RbTlO (C2/m), (010) surface, 11.0 Å film | HISS+SOC | ionization potential 3.69 eV
Fe4NiAl5 (P4/mmm), (110) surface, 4.0 Å film | PBEsol+DMFT | maximum PM-phase persistent d-shell moment 1.718 μB | largest instantaneous d-electron local moment 2.241 μB
MgLa2Pt2Al3 (Cm) | PET-MAD-S 1.6 (machine-learned potential) | E_form -0.96 eV atom⁻¹
Mn2FeCo (Pmm2), Cu substituting for Mn (next to 2 Co, 4 Fe and 6 Mn), 1 in 16 | SevenNet-0 (machine-learned potential) | energy of substitution 1.10 eV
Nb2PtS4Se2 (C2/m, monoclinic), freestanding sheet, layer number N = 1 | PBEsol+DMFT | maximum PM-phase persistent d-shell moment 0.032 μB | largest instantaneous d-electron local moment 1.654 μB | ratio of the quasiparticle effective mass to the band mass 1.038
A15 GeMo3 (Pm-3n, cubic) | r2SCAN meta-GGA | volume 15.1 Å³/atom
HfZr2S3Se3 (Cm), sheet, 1 layer | HSE06+D3(BJ) | theoretical electronic band gap 1.50 eV
Mo2S8TaV (P-6m2, hexagonal), neutral Ta-on-Mo antisite defect, calculated in a cell of 36 atoms | r2SCAN+D3(BJ) | near-Fermi-level density of states (DOS, window half-width ≈ 0.4 eV) 0.283 states/eV per atom | spin polarisation near the Fermi level -16.32 % | cell spin magnetic moment 5.16 μB | maximum spin magnetic moment on a single atom 1.093 μB
Fe8Si (I4/mmm, tetragonal) | r2SCAN meta-GGA (remark: doubtful: it relaxed to a cell whose proportions differ from the given one's by over 8%) | volume 11.8 Å³/atom
Ta2W3C5 (P-6m2), Nb substituting for Ta, 12.5% Nb | r2SCAN-L | near-Fermi-level density of states (DOS, window half-width ≈ 0.4 eV) 0.435 states/eV per atom
Ga2Al2NP3 (P3m1), (11-20) surface, 5.5 Å film | SCAN+rVV10 | ionization potential 5.81 eV
PdSn4 (C2/m, monoclinic), Pb dopant on a Sn site (site 3 of 3), on 1 of 24 sublattice sites | optB88-vdW | near-Fermi-level density of states (DOS, window half-width ≈ 0.4 eV) 0.450 states/eV per atom
TaRuAu (I4mm) | WC (remark: doubtful: it includes the strain energy of another functional's geometry) | E_form -0.18 eV atom⁻¹
CaRuCuSi2, (100) film, about 8 Å thick | DFT-LDA | near-Fermi-level density of states (DOS, window half-width ≈ 0.2 eV) 0.632 states/eV per atom
CdGeK2Se4 (I-42m, tetragonal) | DFT (PBEsol) | hole eff. mass (directional harmonic avg.) 0.873 m0
C15 TaV2 (Fd-3m, cubic), Zr dopant on a Ta site, on 1 of 8 sublattice sites | DFT (PBEsol) | near-Fermi-level density of states (DOS, window half-width ≈ 0.4 eV) 1.338 states/eV per atom